- amorphous Ga-Zn oxide (Ga:Zn = 2:1), O atom (bonded to 2 Ga and 1 Zn; 2.45 Å from the defect) at an O vacancy holding one H (charge -1; as H on metal; the missing O was bonded to 2 Ga and 2 Zn; nearest metals Ga at 1.1 Å, Ga at 1.7 Å, Zn at 2.5 Å, Ga at 3.2 Å and Zn at 3.4 Å): r²SCAN (remark: not checked against measurements; a learned potential made the glass; metals trap two of the electrons, and in HSE06 such forms are almost never as stable as charge +1; includes a lasting rearrangement of the glass; without the cell's charged background, about 0.2 eV higher per unit of positive charge; with the core hole its sign may differ) initial-state ΔBE(O 1s) vs. the O mean in the defect-free film -0.12 eV, ΔEB(O 1s, initial state) with respect to the same site in the defect-free cell -0.28 eV
- adsorbate-free (111) surface of CoSi2 whose outermost trilayer is Si-Co-Si, inhibitor layer of (dimethylamino)trimethylsilane (bound by SiMe3(NMe2) → SiC5H14N* + H*), 0.9 molecules per nm² in a 1.10 nm² surface cell: r²SCAN+rVV10 work function Φ 4.31 eV
- Y4Co3Ga16 (P4/mmm, no. 123), at the r2SCAN equilibrium geometry: HSE06 + Boltzmann transport with a constant mean free path (remark: the same calculation in r2SCAN missed its lab check; so anisotropic that a polycrystal's value can lie far from the mean) single-band carrier concentration at 295 K from the absolute value of the mean RH 0.562 ×10²² cm⁻³, 295 K Hall mobility per nm of MFP 2.85 cm² V⁻¹ s⁻¹
- ruthenium aluminide (Pm-3m, no. 221), substrate-free layer, 1.04 nm thick, parallel to the (100) plane, thickness 7 atomic layers, two Al-terminated surfaces, plus an ordered top-side H adlayer, areal density 5.6 at./nm², T = 300 K, I ∥ [010]: r²SCAN (remark: not checked against measurements) ballistic conductance per unit width 10.3 G₀/nm, G_ballistic/A 0.765 ×10¹⁵ S/m², specific ballistic conductance (G/A) divided by its bulk value 0.604, (σ/τ)/(σ/τ)_bulk at equal constant τ 0.512, G_bal/G_bal,clean along the same crystal direction 1.01
- isolated neutral Al–Pt atom pair, lowest-energy state found, with respect to the isolated atoms: scalar-relativistic MP2 (remark: not checked against measurements; lacks spin-orbit coupling, which matters here) potential energy of interaction with the atoms 0.9 Å apart 185.8 eV, potential energy of interaction with the atoms 1 Å apart 117.5 eV, potential energy of interaction with the atoms 1.1 Å apart 72.70 eV, potential energy of interaction with the atoms 1.2 Å apart 44.50 eV, potential energy of interaction with the atoms 1.3 Å apart 26.58 eV, potential energy of interaction with the atoms 1.4 Å apart 15.03 eV
- AlMe3 adsorbed on bare ZrN(100), coverage 0.73 per nm², intact: r²SCAN+rVV10 d_min(C_ads-Zr_surf) 2.65 angstrom, d_min(Al_ads-N_surf) 1.92 angstrom, maximum adsorption-induced Al–C bond length change 0.086 angstrom, maximum adsorption-induced C–H bond length change 0.013 angstrom
- H at an interstitial site in low-density amorphous InGaZnO4, ρ = 4.75 g cm⁻³, averaged across sites, EF at the CBM, relative to half the H2 energy: HISS (remark: a learned potential made the glass; not checked against measurements; some of its traps are shallow in r2SCAN, and may ionise in a larger cell) ΔEf (charge -1) -0.04 eV
- baddeleyite-type hafnia, (Zr(Hf) + Vac(O)) complex, on O bonded to 4 Hf at 2.20 Å on average, magnetization 1 μB per cell at charge +1 and 0 μB per cell at charge 0, not the lowest-energy form at charge +1: DD-r²SCAN ε(+1/0) − Ev 4.15 eV, Ec − ε(+1/0) 2.43 eV
- Si(100)-(2×1), with one OH and one H on each dimer, and every OH on the same side of the row, band of the Si-O stretch of OH bonded to Si (4 modes per cell), 1.2 nm² cell: r²SCAN+rVV10 harmonic wavenumber of the lowest mode in the band 800 cm^-1, max. harmonic freq. in the band 829 cm^-1
- reaction Co(tmeda)* → Co(CH3N(CH3)CH2CHN(CH3)CH3)* + H* on Co(0001), tmeda: tetramethylethylenediamine: optB88-vdW//rev-vdW-DF2 (remark: this method puts whole depositions too far uphill) reaction energy with each species adsorbed separately 0.50 eV
- polar orthorhombic Hf0.5Zr0.5O2 (space group 29) with cation-site Yb at 12.5% and compensating O vacancies on 3.12% of the O sublattice, stress-free, one Hf14Zr14Yb4O62 SQS, monodomain, 1 = long axis, 3 = polarization direction with fluorite as the nonpolar reference: HSE (remark: not checked against measurements) stiffness matrix element C11 322 GPa, stiffness matrix element C22 391 GPa, stiffness matrix element C33 394 GPa, stiffness matrix element C23 131 GPa, stiffness matrix element C13 102 GPa, stiffness matrix element C12 134 GPa
- *SiCl3OCH3 → *SiCl2OCH3 + *Cl on NbSi2(10-12) (Si-terminated): optB88-vdW//rev-vdW-DF2 (remark: the same calculation in rev-vdW-DF2 missed its lab check; DFT didn't follow the whole path) activation energy from the adsorbed reactant 0.53 eV, ETS relative to the gas-phase reactant -0.10 eV
- dissociative electron attachment to gas-phase CFI3 yielding F⁻ and CI3: B2GP-PLYP-D3(BJ)//ωB97X-D3(BJ) (remark: not checked against measurements) reaction threshold energy from thermochemistry at 0 K 0.77 eV
- wurtzite AlN (P63mc), O on N's site next to O on N's site, in its lowest form at each charge: r²SCAN (remark: not checked against measurements) relaxation volume (charge state -2, electron reservoir at the VBM) 10.1 Å3, relaxation volume in charge state -2 with the Fermi level at the conduction band minimum -3.4 Å3, dE_f/dε_∥ ((001) biaxial strain, tension positive, charge state -2, EF = E_VBM) -427 meV/%, first derivative of the defect formation energy with respect to tensile strain, [100] uniaxial stress, q = -2, Fermi level pinned at the top of the valence band -152 meV/%
- V_O + 2 H near the a-SiO2/a-InGaZnO4 interface, 0.8 Å from interface 1 on the amorphous InGaZnO4 side: HISS (remark: one site in one model; a metastable level in HSE06; the passivant doesn't stay bonded at the defect; the same calculation in HSE06 missed its lab check) (+3/+2) charge transition level above the VBM of amorphous InGaZnO4 1.48 eV
- amorphous In-Ga-Zn-O (In:Ga:Zn = 2:1:1), O atom (bonded to 1 In, 1 Ga and 1 Zn; to 2 In, 1 Ga and 1 Zn without the defect; 3.49 Å from the defect) at interstitial H (charge +1; as a hydroxyl; nearest metals Zn at 2.3 Å, Zn at 2.3 Å, In at 2.6 Å, Ga at 2.8 Å and In at 3.0 Å): LAK on r²SCAN geometries (remark: such values missed their lab check; a learned potential made the glass; the sign means little, as η is near 1) C_Q (e²qQ/h) of ¹⁷O -3.88 MHz
- bare Cu(111) slab, surface Cu atom (bonded to H and 9 Cu, and to Si of the adsorbate; 0.1 Å above the adsorbate-free surface's top heavy atom; one of 2 alike) beside intact adsorbed SiH2Cl2, coverage 1.14 × 10¹⁴ cm⁻²: PBEsol ΔSCF on r²SCAN+rVV10 geometries (remark: its lab check passed, but had no case like this) Cu 2p3/2 core-electron binding energy (CEBE) from EF on a scale anchored to one measured line 933.44 eV, Cu 2p3/2 chemical shift referenced to the substrate's own Cu 2p3/2 line 0.63 eV
- bixbyite indium(III) oxide, point defect N(O), charge -1, C1 symmetry, local vibrational mode: the only one, mainly a stretch of In-N: PBEsol at r²SCAN's lattice (remark: its lab check passed, but had no case like this) harmonic wavenumber 678 cm^-1
- atomic I adsorbed on Si-terminated HfSi(210) (axes b < c < a): r²SCAN+rVV10//rev-vdW-DF2 (remark: the same calculation in rev-vdW-DF2 missed its lab check on binding energies) harmonic ΔG_ads at 200 °C, 10 Pa -2.00 eV, harmonic ΔG_ads at 300 °C, 10 Pa -1.80 eV, harmonic ΔG_ads at 400 °C, 10 Pa -1.59 eV
- single Ne atom on pristine freestanding graphene: r²SCAN+rVV10 (remark: r2SCAN+rVV10 missed its lab check on the few such cases measured) adsorption energy E_ads in the physisorbed state (negative when bound) -0.059 eV
- amorphous gallium-zinc oxide (5:1 Ga:Zn), Ga atom (neighbours O at 1.86, 1.88, 1.96 and 2.00 Å; H at 1.78 Å; nearest metal Ga at 3.00 Å; 1.78 Å from the defect) at an O vacancy holding one H (charge 0; as H on metal; the missing O was bonded to 3 Ga; nearest metals Ga at 1.6 Å, Ga at 1.8 Å, Ga at 2.0 Å, Ga at 3.5 Å and Ga at 3.5 Å): LAK on r²SCAN geometries (remark: not checked against measurements; a learned potential made the glass; the structure isn't a minimum in HSE06; the isotropic part lacks core polarization; this form is never the stable one in HSE06) ⁶⁹Ga Fermi-contact hyperfine constant 301 MHz, smallest-magnitude ⁶⁹Ga A-tensor principal value 281 MHz, intermediate-magnitude principal value of the ⁶⁹Ga hyperfine tensor 284 MHz, ⁶⁹Ga HFC tensor principal value of greatest magnitude 338 MHz
- the gas-phase dissociation BrCN⁺ → CN + Br⁺, parent molecule: cyanogen bromide: ωB97M-V//ωB97X-D3(BJ) (remark: not checked against measurements) 0 K dissociation energy 4.01 eV
- NH3* → NH2* + H* on Ru(10-15) precovered with 8.9 O/nm², surface cell area 1.35 nm²: r²SCAN+rVV10//rev-vdW-DF2 (remark: the same calculation in rev-vdW-DF2 missed its lab check on clean surfaces' barriers; the barrier may be too high, as the path starts above the reactants' lowest state; the layer rearranges into a higher form than its reference, and a lower one may exist; the search may have missed a lower arrangement of the layer) transition-state energy relative to that on the clean surface, both referenced to the gas phase 0.94 eV
- (0001)-oriented α-quartz (SiO2) with surface fluorine at an areal density of 9.7 atoms/nm², etch step (*O)2SiF2 + CHF3(g) → (*O)SiF3 + *OCHF2 (CHF3 breaking the Si-O back bond), 1.44 nm² surface cell: transition-state theory on HSE06-D3(BJ)//r²SCAN+rVV10 with a CCSD(T) cluster correction (remark: r2SCAN+rVV10 missed its lab check on barriers) log₁₀[r(1 Torr, 25 °C)/s⁻¹] for reaction from the gas phase (r per free site) -53.1, log₁₀[r(1 Torr, 250 °C)/s⁻¹] for reaction from the gas phase (r per free site) -29.9, log₁₀[r(1 Torr, 600 °C)/s⁻¹] for reaction from the gas phase (r per free site) -17.4, decadic logarithm of the barrier-crossing rate constant in s⁻¹ from the adsorbed state at 25 °C -44.5